Simulation summary

ordered Ge0.875Si0.125 [R3, No. 146], B_Si, 1 in every 4 substituted by PBEsol → substitution energy E_sub 0.62 eV
CSi3 [Pm, No. 6], In_Si (site 9 of 9), 1 in every 18 substituted by PBEsol → substitution energy E_sub 0.58 eV
Pt3NiAl4 [R3, No. 146], Zn_Ni, 1 in every 4 substituted by r2SCAN → substitution energy E_sub 0.77 eV
AlGa3P4 [P-42m], As substituting for P, under +2.4% of biaxial strain in the (001) plane, 1 in 16 by PET-OMAD-S (machine-learned potential) → substitution energy E_sub 0.18 eV
K3ClI2 [P-3m1, No. 164], Te_I, 1 in every 8 substituted by LDA (remark: doubtful: it includes the strain energy of another functional's geometry) → substitution energy E_sub 3.07 eV
ordered In0.5Ga0.5Te [R-3m, No. 166], Cd_In, 1 in every 13 substituted by r2SCAN → substitution energy E_sub -0.08 eV
cubic SrTiO3 [Pm-3m, No. 221], La_Sr, 1 in every 8 substituted by optB86b-vdW (remark: doubtful: it includes the strain energy of another functional's geometry) → substitution energy E_sub -1.14 eV
ordered Mg0.5Zn0.5O [R-3m, No. 166], F_O, 1 in every 14 substituted by SevenNet-0 (machine-learned potential) → substitution energy E_sub 1.14 eV
ordered AgBr0.75Cl0.25 [Pm-3m, No. 221], Pb_Ag (next to 4 Br and 2 Cl), 1 in every 16 substituted by PBE (remark: doubtful) → substitution energy E_sub -0.07 eV
MgZn2O3 [P3m1, No. 156], Cu_Mg (site 2 of 2), 1 in every 6 substituted by PET-OMat-S (machine-learned potential) → substitution energy E_sub 4.90 eV
trirutile MgTa2O6, Ir_Ta, 1 in every 8 substituted by PBEsol → substitution energy E_sub 8.48 eV
Ti3V2Si3 [P63/mcm, No. 193], Cr_V, 1 in every 8 substituted by PBEsol → substitution energy E_sub 0.38 eV
Ge3Si5 [P3m1], Sb substituting for Si (site 1 of 5), under -3% of biaxial strain in the (0001) plane, 1 in 20 by LDA (remark: doubtful: it includes the strain energy of another functional's geometry) → substitution energy E_sub 1.04 eV
SiC [Imm2, No. 44], N_C, +2.25% biaxial strain in the (110) plane, 1/16 doping by PBE (remark: doubtful) → substitution energy E_sub -0.20 eV
half-Heusler NbCoSb [F-43m, No. 216], Ga_Sb, 1 in every 8 substituted by PBEsol → substitution energy E_sub -1.16 eV
cubic Laves phase YIr2, Ag_Ir, 1 in every 16 substituted by PBEsol → substitution energy E_sub 1.05 eV
LiGaTe2 [R3m, No. 160], Sn_Ga, 1 in every 7 substituted by PBEsol → substitution energy E_sub 0.60 eV
NbC [I4/mmm], P substituting for C, under +1.6% of biaxial strain in the (001) plane, 1 in 16 by LAK (remark: doubtful: it includes the strain energy of another functional's geometry) → substitution energy E_sub 1.38 eV
Ga2CO [P3m1, No. 156], N_C, 1 in every 9 substituted by PBE (remark: doubtful: it includes the strain energy of another functional's geometry) → substitution energy E_sub -2.03 eV
PdCd3 [Pm-3m, No. 221], Fe_Pd, 1 in every 8 substituted by r2SCAN → substitution energy E_sub 1.97 eV
tetragonal LaC2, S_C, 1 in every 16 substituted by PBEsol → substitution energy E_sub -1.02 eV
willemite-II Si3N4 [I-43d], C substituting for N, 1 in 16 by PBE → substitution energy E_sub 2.86 eV
rutile GeO2, B_Ge, 1 in every 8 substituted by PBE+D3 (remark: doubtful: it includes the strain energy of another functional's geometry) → substitution energy E_sub 1.86 eV
C14 CaMg2, Zr_Ca, 1 in every 12 substituted by PBEsol (remark: doubtful) → substitution energy E_sub 1.39 eV